DFT results

crystal  space group  functional  result
LiBe2P2  P-3m1  DFT (r2SCAN)  logarithmic average phonon frequency ω_log 18.2 meV; intrinsic London penetration depth calculated with r²SCAN 59 nm; r2SCAN superconducting coherence length in the clean limit 89 nm; Fermi-surface variation of the superconducting energy gap Δ calculated with r2SCAN 25 %; λep⟨(ħω)²⟩ with the r²SCAN functional 860 meV²
Zr2HCl4  Pm  optB86b-vdW  average volume per atom 18.9 Å³/atom
Sr4NiAg  Pmc21  DFT (r2SCAN)  plasma frequency anisotropy ωp,mid/ωp,max along the principal axes 0.93; mean interband contribution to Im ε between 800 and 2500 nm 29.2; volume-normalized absorption cross-section of a small spherical particle in water, averaged over λ = 700–1350 nm 8.1 μm² per μm³; volume-normalized absorption cross-section of a small spherical particle in water, averaged over λ = 400–700 nm 45.8 μm² per μm³
ZrBrCl4  P-1  optB86b-vdW  crystal density 2.95 g cm⁻³; energy above the lowest-energy combination of other phases 27 meV per atom
SrNiPF  P4/nmm  DFT (r2SCAN)  crystal density 4.92 g cm⁻³; energy above the lowest-energy combination of other phases -6 meV per atom; crystal binding energy relative to isolated atoms 4.82 eV/atom; density of states at the Fermi level 0.36 per eV per atom
Cs2KAlP2  Ibam  r2SCAN+rVV10  shear modulus 12.7 GPa; E-modulus 31.5 GPa
BaAl2Ge2  I4/mmm  r2SCAN+rVV10  crystal density 4.77 g cm⁻³; crystal binding energy relative to isolated atoms 4.06 eV/atom; density of states at the Fermi level 0.185 per eV per atom
RhNbO4  I4_1md  r2SCAN, of the electrons alone  double refraction 0.034; real part of the refractive index 2.941